Simulation summary

| Compound | Space group | System | lab value | Theory | Remark | Result |
|---|---|---|---|---|---|---|
| AgBi₂Cu₂Ni₃ | Pmm2 | - | - | DFT (PBE) | - | density of states within about 0.2 eV of the Fermi level 0.626 states/eV per atom |
| YTaO4 | P-4m2 | at 6 GPa | - | DFT (PBEsol) | - | change in volume -2.918 % |
| GeO₆Si₂ | C2 | biaxial ε∥ = -1%, (001) plane | - | mBJ | - | mean electron mass 0.63 m_e |
| GaS | - | 2D slab | - | HSE06@PBE | - | electron affinity 3.34 eV |
| half-Heusler BiNiSc | - | biaxial ε∥ = -2.4%, (001) plane | - | GW (G0W0@PBE) | - | theoretical band gap 0.42 eV |
| MoSSe | P-3m1 | biaxial ε∥ = -3%, (0001) plane | - | PBE+D3(BJ) | - | lowest optical phonon at the zone centre (negative if imaginary) 34.88 cm⁻¹ |
| O₃W | Pm-3m | biaxial ε∥ = +0.5%, (001) plane | unstrained O3W (P21/c): electron mass 0.9 m_e (298 K, approximate value) | DFT (PBE) | doubtful | mean electron mass 0.24 m_e |
| Mo4SeTe7 | Pm | - | - | PBE+D3(BJ) | - | energy of formation -0.27 eV/atom |